First-principles data

| formula | space group | case | theory | remark | result |
|---|---|---|---|---|---|
| MgLaAg2 | P63/mmc | - | PET-OMat-S (machine-learned potential) | without LO-TO splitting | top optical phonon 212 cm-1 |
| KRbCa2As2 | P4mm | - | AM05 | - | hole mass (harmonic mean over directions) 1.067 m_e |
| Sr2ScZrO6 | No. 14 | - | MACE-MPA-0 (machine-learned potential) | - | lowest optical phonon at the zone centre (negative if imaginary) 64.87 cm⁻¹ |
| La2IrGe | - | (100) film, film thickness ~11 Å, plane indexed on the ordered lattice, Y replacing the outermost La atoms | r²SCAN | - | density of states within about 0.2 eV of the Fermi level 0.905 states/eV per atom |